Simulation summary

CdCsF5KRb [Imm2] | r2SCAN | theoretical density: 4.234 g/cm^3 | average nearest-neighbor distance ⟨d_NN⟩: 2.435 Å | a-axis lattice constant: 4.392 Å | cell length b: 6.475 Å | lattice parameter c: 12.82 Å | mean interatomic distance between potassium and its 7 nearest neighbouring atoms: 2.773 Å
Ta2VFe [P4/mmm], (110) surface, 4.3 Å film | MGGAC | net spin moment: 0.73 Bohr magnetons per atom
Hf2PtS3Se3 [Cm], nanosheet, 2 layers | HISS | conduction-band effective mass: 0.40 m_e
CuGa2Rh4Zn [P4/mmm] | HSE06 | average DOS within approximately ±0.4 eV of the Fermi level: 0.354 states/eV per atom